First-principles data

Calculations on Te_Se (site 2 of 2) in ordered ZnS0.25Se0.75 (P-4m2) (1/12 substitution) with GW (G0W0 from r²SCAN) yield a theoretical largest spacing between adjacent energy levels near the Fermi level of 2.464 eV and a theoretical highest occupied to lowest unoccupied eigenvalue gap of 2.464 eV.
With r2SCAN meta-GGA, we obtain for the (11-20) surface of Pb2CdSnTe4 (R3m) (6.7 Å film) a valence band maximum below the vacuum level of 4.77 eV.
With r²SCAN+rVV10, we obtain for ordered Ta0.75Nb0.25Ni4Al (P-43m) a volume per atom of 12.0 A^3/atom.
Calculations on Si_P (site 2 of 2) in ordered Ga0.5Al2.5N2P (Cm) (1/8 substitution) with AM05 (remark: doubtful) yield a net spin magnetisation per cell of 0.333 μ_B and a maximum atom-resolved spin moment of 0.092 μ_B.
Calculations on Ni substituting for Al in LiCd2AlSe4 (I-4) (1 in 5) with mBEEF yield a net spin magnetisation per cell of 3 μ_B and a maximum atom-resolved spin moment of 1.520 μ_B.
Calculations on the (001) surface of Ni8Ga2Sb (C2/m) (10.9 Å film) with HSE06 hybrid DFT yield a theoretical band-gap energy of 0.00 eV.
With DFT (PBEsol), we obtain for CuAlSSe (Ama2) a formation energy per atom of -0.67 eV/atom.
Calculations on MnFeCo6Ga4 (I4/mmm) with TM yield a magnetic moment per atom of 0.81 μB/atom.
With HSE06 hybrid DFT, we obtain for LaCoSi3 (I4mm) a density of states N(E) averaged over approximately EF ± 0.2 eV of 0.280 states/eV per atom.
Calculations on Al_Pb (site 3 of 3) in xilingolite (Pb3Bi2S6) (8.33% Al substitution) with r2SCAN meta-GGA (remark: doubtful: the result may have an error that comes from the set-up or the analysis) yield a mean distance between the dopant and its 6 nearest neighbours of 2.624 Å.
With r2SCAN meta-GGA, we obtain for NiRh7Pd2 (C2) a mass per unit volume of 12.00 g/cc, an average nearest-neighbor distance ⟨dNN⟩ of 2.633 Å, a unit-cell parameter a of 4.650 Å, a cell length b of 13.47 Å, a lattice constant c of 4.649 Å and a cell angle beta (conventional cell) of 109.4 °.
Calculations on Ti substituting for Pd (site 2 of 2) in TiAl3-type Pd3In (I4/mmm) (1 in 24) with HSE06 hybrid DFT (remark: doubtful: it includes the strain energy of another functional's geometry) yield a substitution energy E_sub of -0.37 eV.